DFT results

| formula | symmetry | case | theory | remark | result | measured |
|---|---|---|---|---|---|---|
| zinc-blende GaAs | F-43m | Si on Ga's site next to a vacancy of As, net spin 0 μB at charge +2 and 1 μB at charge +1, in a metastable form at charge +2 | DD-r2SCAN | one charge is never the lowest (negative U); the pair isn't bound at some charges | transition level above valence band (+2/+1) 0.63 eV; transition level below conduction band (+2/+1) 0.72 eV | - |
| anatase TiO2 | - | Cu(Ti) defect | HSE06 | less sure for a partly filled d or f shell; the host's gap is unsure; this method missed its lab check | transition level above valence band (+3/+2) 0.57 eV; transition level below conduction band (+3/+2) 3.11 eV; transition level above valence band (-1/-2) 1.58 eV; transition level below conduction band (-1/-2) 2.10 eV | - |
| rhombohedral YOF | R-3m | P(O) defect | HSE06 | an unsure finite-size correction; the host's gap may be too narrow; not checked against measurements | transition level above valence band (+5/+3) 2.84 eV; transition level below conduction band (+5/+3) 3.79 eV | - |
| zinc-blende Si0.5Ge0.5 | - | Cd(Si) defect, an ordered alloy, net spin 2 μB at charge 0 and 1 μB at charge -1 | HSE06 | the spin is unsure | transition level above valence band (0/-1) 0.28 eV; transition level below conduction band (0/-1) 0.81 eV | - |
| alpha-Si3N4 | P31c | La on Si's site, on the 6c site with 4 N neighbours at a mean 1.74 Å | r2SCAN with HSE06 band edges + a polaron self-interaction correction | less sure for a partly filled d or f shell; the host's gap may be too narrow; this method missed its lab check | transition level above valence band (0/-1) 2.66 eV; transition level below conduction band (0/-1) 3.47 eV | - |
| P_S + V_S (same atomic plane) in a free-standing 2H-MoS2 ML | - | - | r2SCAN+rVV10 + spin-orbit coupling | such values missed their lab check | transition level above valence band (-1/-2) 2.41 eV; transition level below conduction band (-1/-2) -0.68 eV; transition level relative to the vacuum level (-1/-2) -3.71 eV | - |
| hexagonal La2O3 | P-3m1 | W on La's site | DD-RSH-CAM | spin-orbit coupling matters here, and is left out; less sure for a partly filled d or f shell; r2SCAN misplaces the host's 4f levels; a charge may not be stable; the host's gap may be too wide | transition level above valence band (-1/-2) 5.33 eV; transition level below conduction band (-1/-2) 0.95 eV; transition level above valence band (-2/-3) 5.48 eV; transition level below conduction band (-2/-3) 0.80 eV | - |
| sinoite (Si2ON2) | - | Rh(Si) defect | HSE06 | less sure for a partly filled d or f shell; the host's gap may be too narrow | transition level above valence band (-2/-3) 5.21 eV; transition level below conduction band (-2/-3) 1.39 eV; transition level above valence band (-3/-4) 5.92 eV; transition level below conduction band (-3/-4) 0.68 eV | - |
| wurtzite GaN | P63mc | Li on Ga's site, in its lowest form at each charge | HSE06 | not checked against measurements | transition level above valence band (-1/-2) 1.18 eV; pressure coefficient of the transition level's height above the valence band (-1/-2) -5 meV/GPa; pressure coefficient of the transition level's depth below the conduction band (-1/-2) 43 meV/GPa | - |
| wurtzite BeO | P63mc | Ge(Be) defect | r2SCAN with HSE06 band edges | not converged with the cell's size; an unsure finite-size correction; a charge may not be stable; the host's gap may be too narrow | transition level above valence band (-3/-4) 8.53 eV; transition level below conduction band (-3/-4) 1.04 eV | - |
| zinc-blende InP | F-43m | vacancy of P, net spin 0 μB at charge +3 and 1 μB at charge +2 | HISS | one charge is never the lowest (negative U); this method missed its lab check | transition level above valence band (+3/+2) 0.65 eV; transition level below conduction band (+3/+2) 1.07 eV | - |
| Re substituting for Mo in free-standing monolayer 2H-MoTe2 | - | - | HSE06 | such values missed their lab check | transition level above valence band (+1/0) 0.83 eV; transition level below conduction band (+1/0) 0.74 eV; transition level relative to the vacuum level (+1/0) -4.39 eV; transition level above valence band (0/-1) 1.35 eV; transition level below conduction band (0/-1) 0.22 eV; transition level relative to the vacuum level (0/-1) -3.87 eV | - |
| monoclinic ZrO2 | - | F(i) defect, net spin 1 μB at charge 0 and 0 μB at charge -1, in a metastable form at charge -1 | DD-r2SCAN | - | transition level above valence band (0/-1) 2.12 eV; transition level below conduction band (0/-1) 3.89 eV | - |
| Si | - | Pd(Si) defect | HSE06 | less sure for a partly filled d or f shell | transition level above valence band (0/-1) 0.89 eV; transition level below conduction band (0/-1) 0.26 eV | Si (Fd-3m): defect level above the valence band 0.34 eV (for Pd, acceptor, atomic configuration uncertain, Hall effect or DLTS), defect level below the conduction band 0.22 eV (single crystal, for Pd, acceptor, substitutional) |
| h-BN | - | As(N) defect | G₀W₀@r2SCAN + r2SCAN+rVV10 relaxation energies | may be too deep; the host's gap may be too narrow; not converged with the cell's size; not checked against measurements | transition level above valence band (0/-1) 5.46 eV | - |
| interstitial W inside the layer in free-standing monolayer WS2 (2H) under 2% biaxial compression | - | - | r2SCAN+rVV10 | the same atoms are lower as another defect; such values missed their lab check | transition level above valence band (+1/0) 0.11 eV; transition level below conduction band (+1/0) 1.99 eV; transition level relative to the vacuum level (+1/0) -5.75 eV; transition level above valence band (0/-1) 2.31 eV; transition level below conduction band (0/-1) -0.20 eV; transition level relative to the vacuum level (0/-1) -3.56 eV | - |